DFT results

At the r2SCAN+rVV10 with HSE06 band edges level, Cd4Te3Se (P-43m) shows a p-type Fermi-level pinning energy relative to the valence band maximum of -0.21 eV and an n-type pinning energy below the conduction band minimum of -0.52 eV.
At the r2SCAN with HSE06 band edges level, GaBiCa₂O₆ (P2₁/c) shows a p-type Fermi-level pinning energy relative to the valence band maximum of 1.66 eV and an n-type pinning energy below the conduction band minimum of 0.06 eV.
At the r2SCAN+rVV10 with HSE06 band edges level, rhombohedral antimony triiodide shows a p-type Fermi-level pinning energy relative to the valence band maximum of 0.30 eV and an n-type pinning energy below the conduction band minimum of 1.06 eV.
At the r2SCAN with HSE06 band edges level, Zn₃MgS₄ (I-42m) shows a p-type Fermi-level pinning energy relative to the valence band maximum of -0.10 eV and an n-type pinning energy below the conduction band minimum of 0.12 eV.
According to r2SCAN with HSE06 band edges, RuPSe (P21/c) has a p-type Fermi-level pinning energy relative to the valence band maximum of 0.39 eV and an n-type pinning energy below the conduction band minimum of 0.13 eV.
According to r2SCAN with HSE06 band edges, RuSi₄P₄ (P1) has a p-type Fermi-level pinning energy relative to the valence band maximum of 0.41 eV and an n-type pinning energy below the conduction band minimum of -0.21 eV.
According to r2SCAN with HSE06 band edges, ordered inverse spinel zinc orthotitanate has a p-type Fermi-level pinning energy relative to the valence band maximum of 1.95 eV and an n-type pinning energy below the conduction band minimum of 0.46 eV.
At the r2SCAN with HSE06 band edges level, wurtzite-stannite copper zinc germanium sulfide shows a p-type Fermi-level pinning energy relative to the valence band maximum of 0.19 eV and an n-type pinning energy below the conduction band minimum of 0.91 eV.
At the r2SCAN with HSE06 band edges level, PtCs₂C₂ (P-3m1) shows a p-type Fermi-level pinning energy relative to the valence band maximum of 0.22 eV and an n-type pinning energy below the conduction band minimum of -0.45 eV.
At the r2SCAN with HSE06 band edges level, PX-phase lead titanate shows a p-type Fermi-level pinning energy relative to the valence band maximum of 0.84 eV and an n-type pinning energy below the conduction band minimum of 0.32 eV.
At the r2SCAN with HSE06 band edges level, cobalt triphosphide (Im-3) shows a p-type Fermi-level pinning energy relative to the valence band maximum of -1.82 eV and an n-type pinning energy below the conduction band minimum of -0.98 eV.
According to r2SCAN with HSE06 band edges, UTm₆O₁₂ (R-3) (remark: only lower bounds) has a p-type Fermi-level pinning energy relative to the valence band maximum of 1.48 eV and an n-type pinning energy below the conduction band minimum of -0.11 eV.
At the r2SCAN with HSE06 band edges level, wolframite InTaO4 (P2/c) shows a p-type Fermi-level pinning energy relative to the valence band maximum of 2.03 eV and an n-type pinning energy below the conduction band minimum of 0.60 eV.
At the r2SCAN with HSE06 band edges level, HgZnS2 (Cm) shows a p-type Fermi-level pinning energy relative to the valence band maximum of -0.01 eV and an n-type pinning energy below the conduction band minimum of -0.22 eV.
According to r2SCAN with HSE06 band edges, ZrBaN₂ (P4/nmm) has a p-type Fermi-level pinning energy relative to the valence band maximum of 0.42 eV and an n-type pinning energy below the conduction band minimum of -1.04 eV.
According to r2SCAN with HSE06 band edges, CuPt-ordered Ga₂AsP (R3m) has a p-type Fermi-level pinning energy relative to the valence band maximum of -0.80 eV and an n-type pinning energy below the conduction band minimum of 0.01 eV.